Simulation summary

In substituting for Zn in Mg2ZnO3 (P4_2/mmc) (1/4 substitution) was studied in r2SCAN, where its lattice parameter a equals 5.618 Å, its lattice constant c equals 5.675 Å, its ⟨d_NN⟩ (dopant site, 4-fold coordination) equals 2.106 Å and its relative change in volume per atom equals 3.251 %.

Si substituting for P (site 1 of 3) in In3P2As (P1) (1 in 12) was studied in PBEsol, where its calculated highest occupied to lowest unoccupied eigenvalue gap equals 0.000 eV.

Within PBEsol, the (0001) surface of Ca2IrZn6 (P-3m1) (6.0 Å film) is found to have a γ_surf of 1.05 J m-2.

Within PBEsol, neutral interstitial H in MoMnCo2 (P4/mmm) (calculated in a cell of 32 atoms) (remark: doubtful) is found to have a total spin magnetic moment of the cell of 8.05 μB.

Within EAM (force field), TaMo6 (I4/mmm) is found to have a C44 of 109.4 GPa, a polycrystalline Poisson's ratio ν (Hill average) of 0.304, a speed of sound (longitudinal, polycrystalline) of 5.976 km s⁻¹, a shear sound speed (polycrystalline) of 3.171 km s⁻¹ and an elastic-constant Debye temperature T_D of 419.5 K.

SnMoSe3Te (Pm) was studied in HSE06 (remark: doubtful: it includes the strain energy of another functional's geometry), where its formation energy equals -0.17 eV per atom.

A (0001)-oriented slab of CrAl3 (approx. thickness 9 Å, In instead of the outermost Al) was studied in HSE06, where its net magnetization equals 0.85 μB/atom.

orthorhombic TlO4Cl(0 0 1) (slab thickness = 3.7 Å) was studied in TASK, where its valence band maximum below the vacuum level equals 7.60 eV.

Within HSE06, GdCoB2 (Cc) is found to have a calculated bandgap energy of 0.00 eV.

Within HSE06, the (001) surface of Al2O3 (P21/c) (5.0 Å film) is found to have a valence band maximum below the vacuum level of 8.07 eV.

Within HSE12+SOC, Ti2TaGe(1 1 0) (P4/mmm) (slab thickness = 11.7 Å) is found to have a calculated bandgap energy of 0.00 eV.

Within r2SCAN, Sc2RuZn4(1 0 0) (P4/nmm) (slab thickness = 13.4 Å) is found to have a density of states within about 0.2 eV of the Fermi energy of 0.264 states/eV per atom.

Within HSE06+D3, a nanosheet of InGa2Te3 (C2/m) (1-layer slab) is found to have a calculated bandgap energy of 2.06 eV.

Within r2SCAN+rVV10, Ca5Zn3 (Fmmm) is found to have a density of states within about 0.4 eV of the Fermi energy of 0.811 states/eV per atom.

Within r2SCAN+D3(BJ)-ATM, a neutral K-site vacancy in KBa2BiO (P4/mmm) (40-atom simulation cell, with respect to the elemental phases) is found to have a formation energy E_f of 1.74 eV.

LaYAgZn(1 1 0) (F-43m) (slab thickness = 15.5 Å) was studied in LDA, where its work function equals 3.35 eV.